1. tetragonal CoAu4Zn5 intermetallic [P4/mmm, No. 123]: r2SCAN formation energy -0.2 eV/atom